Computed values

Task: estimate the r2SCAN meta-GGA result for TiHfAg2O5 in P-1.
Answer: E_f -2.36 eV atom⁻¹

Q: What does r2SCAN meta-GGA give for RuZrO4 in Pca21?
A: The E_f is -2.40 eV atom⁻¹.

Task: estimate the r2SCAN meta-GGA result for SnGa2Fe in P4/mmm.
Answer: E_f 0.06 eV atom⁻¹

Q: What does r2SCAN meta-GGA give for GaIn2AuO5 in R3m?
A: The E_f is -1.61 eV atom⁻¹.

Q: What does r2SCAN meta-GGA give for BiAlTa6 in F4132?
A: The E_f is -0.02 eV atom⁻¹.

Q: What does r2SCAN+rVV10 give for HfPt3K2Te2S4 in C2/m?
A: The E_f is -0.93 eV atom⁻¹.

Q: What does r2SCAN+U+rVV10 give for TiSbCO5 in C2/m?
A: The E_f is -2.04 eV atom⁻¹.

Q: What does r2SCAN meta-GGA give for Sr2Co2N3 in Pmmm?
A: The E_f is -0.43 eV atom⁻¹.